Simulation summary

isolated In adatom on an unsupported GaSe monolayer by r2SCAN+rVV10 -> stable charge state at midgap Fermi level 1 e
B-O bond cleavage in the borosilicate glass cluster model BF$_{2}$-OSi(OH)$_{3}$ by two HF molecules in aqueous solution, 3 further explicit waters, etchant at 1 mol/L, its parts already together, associative path by LC-ωPBE-D3(BJ)/SMD//B3LYP-D4 (remark: this method missed its lab check; rough, as its top isn't a saddle) -> ΔG‡(25 °C, largest rise from reactants or any earlier minimum) 83.4 kJ mol⁻¹, log10 of the Eyring rate constant per bond (s⁻¹) at 25 °C and 1 M preassociated etchant -1.8
In$_{2}$O$_{3}$ (amorphous), reaction In-O + NH3 → In-NH2 + H-O of one molecule with one In-O bond, at one 2.1 Å bond picked for a low transition state, with the attacked In bonded to 5 O, and the leaving O to 4 In at angles of 109°, 122° and 123° to the bond by rev-vdW-DF2 on r2SCAN+rVV10 geometries (remark: barely checked against measurements; a learned potential made the glass; other bonds change too; probably about 0.2 eV too low, to judge by coupled cluster on molecules; the search is unsure in glasses with a metal; includes the molecule's move from another atom, where it may react more easily; leaves out any barrier to the bond's final parting) -> E$_{act}$ with respect to the molecule's most favorable state next to the bond 0.19 eV
MoOF$_{4}$* → MoF$_{4}$* + O* on Mo(110) precovered with 10.7 F/nm², 1.12 nm² cell by rev-vdW-DF2 (remark: this method missed its lab check on clean surfaces' barriers; the layer has a lower arrangement that the search missed; the layer rearranges into a higher form than its reference, and a lower one may exist; the barrier may be far too high, as the top wasn't joined to the reactant; no saddle, as the path falls straight to the products) -> apparent activation energy along the proposed path, relative to the reactant in the gas phase -1.98 eV
HCOOH on the 2×1 reconstructed Ge(100) surface terminated by one Cl per dimer atom, coverage 0.78 per nm², intact by rev-vdW-DF2//r2SCAN+rVV10 (remark: not checked against measurements) -> E$_{slab}$+ads − E$_{slab}$ − E$_{ads}$,free -0.44 eV
EtOH adsorbed on AlN(0001), with OH on three in four of the top Al atoms and H2O on the rest, coverage 1.00 per nm², intact by r2SCAN+rVV10 (remark: not checked against measurements; the slab has an unscreened polarization field; the surface is metastable, as it has a lower form) -> E$_{slab}$+ads − E$_{slab}$ − E$_{ads}$,free -0.82 eV
an O vacancy near the interface of amorphous Hf0.5Zr0.5O2 on amorphous SiO2, 0.3 Å into the amorphous Hf0.5Zr0.5O2 from interface 1, total charge 0, reaction: the O vacancy + H2 → 2 H on its cations by HISS (remark: one path at one site in one model; the H2 is bound to the site; the reactants have a lower arrangement; not checked against measurements) -> initial-state energy relative to the isolated neutral site and gas-phase H$_{2}$ 0.52 eV
monoclinic HfO2 (P21/c), Ca on Hf's site next to a vacancy of O, charge -2, on the O site with 3 Hf at 2.04 to 2.14 Å, atom: Hf with 6 O at 2.06 to 2.40 Å, 1.9 Å from the defect by HSE06 ΔSCF on r2SCAN geometries (remark: such values missed their lab check, which had only other elements; the frozen core may make Hf's shifts 10 to 20% too large) -> ΔBE(Hf 4f) vs. defect-free bulk -1.12 eV
NH2 adsorbed on Ru(0001) precovered with 1.9 Me-amd per nm², 1.59 nm² cell, Me-amd: N,N'-dimethylacetamidinate by RPBE//rev-vdW-DF2 (remark: the same calculation in rev-vdW-DF2 missed its lab check on clean surfaces; the clean surface's cell may differ in width) -> coverage-induced change in adsorption energy from the clean surface (positive if weaker) 0.12 eV
the gas-phase silylation RuF5 + SiHCl3 → Ru(SiCl3)F4 + HF by CCSD(T)//ωB97X-D3(BJ) (remark: not checked against measurements; a species has a lower, rearranged form) -> heat of reaction ΔH at 298 K -166.4 kJ mol⁻¹
MeOH adsorbed on GaN(0001), with three Cl for every four top Ga atoms, coverage 0.95 per nm², intact by ωB97M-V//r2SCAN+rVV10 (remark: not checked against measurements; the slab has an unscreened polarization field; at best metastable, as a reacted form is lower in r2SCAN+rVV10) -> E$_{slab}$+ads − E$_{slab}$ − E$_{ads}$,free -0.68 eV
cubic yttria (Ia-3), manganese on the yttrium site, charge +1, spin 3/2, on the Y site with 6 O at a mean 2.28 Å, about S6 symmetry, nucleus: Y with 6 O at 2.24 to 2.37 Å, 3.44 Å from the atom with the most spin, mean of 6 alike by PBEsol on HSE06 geometries -> N↑ − N↓ in the atom's Voronoi cell 0.004 electrons